Calculated properties

Calculations on zinc-site platinum (PtZn) in MgZnSe2 [P-4m2] (an ordered alloy) with HSE (remark: spin-orbit coupling matters here, and is left out; less sure for a partly filled d or f shell; the host's gap may be too narrow) yield a donor level (+1/0) above E_v of 0.68 eV, a donor level (+1/0) below E_c of 2.26 eV, an acceptor level (0/-1) above E_v of 1.79 eV, an acceptor level (0/-1) below E_c of 1.15 eV, a double acceptor level (-1/-2) above E_v of 2.55 eV and a double acceptor level (-1/-2) below E_c of 0.39 eV. With HSE06 on r²SCAN geometries, we obtain for an O atom (bonded to 2 In and 1 Ga at 1.87 to 2.03 Å) in amorphous In-Ga-Zn oxide (In:Ga:Zn = 3:1:1) (defect-free, quenched sample 7) (remark: such values missed their lab check; a learned potential made the glass) a C_Q(¹⁷O) of 5.66 MHz. Calculations on monoclinic P21/c HfO2 with 6.25% cation-site La doping and 1.56% of O sites vacant for charge compensation (clamped to the polar phase's (111) plane at +2% biaxial strain, in its own lowest orientation, one quasi-random Hf30La2O63 cell) with GGA-PBEsol (remark: not checked against measurements) yield an energy above the polar Pca2_1 film of -9.7 meV per formula unit. With HSE, we obtain for Os on Ga's site in β-Ga2O3 [C2/m] (charge +2, spin 3/2, on the Ga site with 6 O at a mean 2.00 Å, about Cs symmetry, nucleus: O with 2 Ga at 1.90 to 2.06 Å and 1 Os at 1.92 Å, 1.92 Å from the atom with the most spin, mean of 2 alike) a p-projected spin magnetization within the atom's PAW sphere of 0.122 electrons. Calculations on an O atom (neighbours Ga at 1.89 Å (which has 4 O), In at 2.25 Å (5 O), In at 2.29 Å (5 O), In at 2.36 Å (5 O); 2.66 Å from the defect) at an O vacancy (charge +2; the missing O was bonded to 1 In, 1 Ga and 1 Zn; nearest metals In at 2.2 Å, Zn at 2.7 Å, Ga at 2.8 Å, Zn at 3.0 Å and Zn at 3.2 Å) in low-density a-InGaZnO4 model with ρ = 5.24 g·cm⁻³ (1 eV broadening, energy scale calibrated to ZnO's measured peak) with LAK with a full core hole on r²SCAN geometries (remark: not checked against measurements; a learned potential made the glass) yield an O K-edge XAS peak cross-section (1st of 4 peaks) of 0.89 Mb, a peak absorption cross section at the oxygen K edge (2nd peak out of 4) of 0.68 Mb, an O K-edge XAS peak height (absolute cross section, 3rd of 4 peaks) of 0.68 Mb and an O K-edge XAS peak cross-section (peak 4 of 4) of 0.46 Mb. Calculations on the reaction [Co(H2O)6]²⁺ + C6H15NO3 ⇌ [Co(C6H15NO3)(H2O)2]²⁺ + 4 H2O in aqueous solution (ligand, in any protonation state: triethanolamine) with ωB97M-V/SMD//B3LYP-D4 with no outer waters (remark: this method missed its lab check; the method's mean absolute error on like measurements is 9.3 log units) yield a log₁₀ K_bind (25 °C) of 10.0 and a ΔG° of reaction at 25 °C of -57.3 kJ mol⁻¹. Calculations on a C atom (bonded to 2 H, C and Al, and to Ga of the surface) of intact adsorbed AlEt3 on clean (110) surface of GaAs (coverage 0.74 per nm²) with PBEsol ΔSCF on r²SCAN+rVV10 geometries (remark: its lab check passed, but had no case like this; partly dissociated, with a bond stretched by over 18%) yield a binding energy E_b of the carbon 1s level with respect to the vacuum level of the surface without adsorbates (calibrated to one measured line) of 289.13 eV. With r²SCAN, we obtain for an O atom (bonded to 1 In and 2 Ga; 3.18 Å from the defect) at interstitial H (charge -1; as H on metal; nearest metals In at 1.8 Å, Ga at 1.9 Å, Ga at 2.6 Å, In at 2.7 Å and Ga at 3.2 Å) in amorphous In-Ga oxide (In:Ga = 1:2) (remark: not checked against measurements; a learned potential made the glass; usually not the lowest form at this charge; without the cell's charged background, about 0.2 eV higher per unit of positive charge; with the core hole its sign may differ) an O 1s binding energy shift in the initial-state approximation, relative to the O mean in the pristine film of -0.30 eV and an initial-state O 1s core-level binding energy shift relative to the same atom in the defect-free structure of -0.07 eV. Calculations on the decomposition of SiH2I2* to SiHI2* + H* on the Co/Si termination of CoSi(100) in the presence of preadsorbed cobalt (20.5 atoms/nm²) (1.17 nm² cell) with rev-vdW-DF2 (remark: the saddle is mainly another motion than the bond's breaking; further bonds break past the saddle) yield a breaking Si-H bond distance at the TS of 1.50 angstrom, a modulus of the imaginary harmonic frequency of the transition structure on a rigid slab of 119 cm-1, a Bader charge on the adsorbate in the transition state (net) of 0.00 e and a zero-point energy correction to the forward activation energy of -0.03 eV. Calculations on hafnium-site yttrium adjacent to hafnium-site tantalum (YHf–TaHf) in HfZrO4 [Pc] (polar orthorhombic phase, Hf and Zr in alternate (001) planes, charge +1, spin 1/2, about C1 symmetry, nucleus: Y with 7 O at 2.15 to 2.42 Å, part of the defect, 4.64 Å from the atom with the most spin) with DD-PBE0 on HSE06 geometries (remark: a lower, rearranged state exists) yield a net unpaired spin inside the atomic Voronoi polyhedron of 0.004 electrons. With r²SCAN on r²SCAN+rVV10 geometries, we obtain for a surface Ti atom (bonded to 6 O, and to O of the adsorbate; 1.4 Å below the adsorbate-free surface's top heavy atom) beside adsorbed atomic O on clean anatase-TiO2(101) slab (coverage 0.86 per nm²) a ground-state QTAIM charge of Ti of 2.28 e and an atoms-in-molecules (AIM) charge on Ti with the core vacancy present and its charge counted of 2.07 e. Calculations on a Cl atom (bonded to Cl) of intact adsorbed Cl2 on F-terminated monoclinic HfO2(001) (7.6 bridging F/nm²) (coverage 0.95 per nm²) with r²SCAN ΔSCF on r²SCAN+rVV10 geometries (remark: not checked against measurements; one of several forms of this termination; the surface is metastable, as it has a lower form; less sure, as electrons probably drifted into a level that the hole pulls down) yield a BE(Cl 2p3/2) − BE(Cl 2p3/2, Cl bonded to Cl in Cl2 gas) of -2.11 eV and a Cl 2p3/2 final-state shift with respect to Cl bound to Cl in gas-phase Cl2 of -2.28 eV. With CCSD(T)//ωB97X-D3(BJ), we obtain for gaseous SeCl(NMe2) (name: chloro(dimethylamido)selenium) (remark: not checked against measurements; the ion is at best metastable) an AIE of 8.22 eV. Calculations on an O atom (bonded to 1 In and 3 Ga; 2.63 Å from the defect) at an O vacancy holding one H (charge +1; as H on metal; the missing O was bonded to 2 In and 2 Ga; nearest metals Ga at 2.1 Å, In at 2.2 Å, Ga at 2.4 Å, In at 2.9 Å and In at 3.4 Å) in amorphous In-Ga mixed oxide with a molar In-to-Ga ratio of 1:1 with LAK on r²SCAN geometries (remark: such values missed their lab check; a learned potential made the glass; the structure isn't a minimum in HSE06) yield a C_Q(¹⁷O) of 2.21 MHz. With r²SCAN+rVV10, we obtain for bare Rh(111) following fluorine adsorption, 5.4 × 10¹⁴ cm⁻² F added (0.75 nm² cell) (remark: r2SCAN+rVV10's magnetism here may be an artefact) a N_broken (back bonds, per cell) of 0. Calculations on solid Ni(C12H28NP2STe)2 (C12H28NP2STe has SMILES CC(C)P(=S)(N=P([Te-])(C(C)C)C(C)C)C(C)C) (molecular crystal, space group P-1, 1 formula unit per primitive cell) with rev-vdW-DF2 (remark: this method missed its lab check on differences between like compounds; melting and decomposition are ignored; this method overstates metal-organics' vapor pressures, on average over tenfold; this functional's sublimation energies depend on the pseudopotentials) yield a decadic logarithm of the saturation pressure p_sat in Pa at 300 °C of 0.6.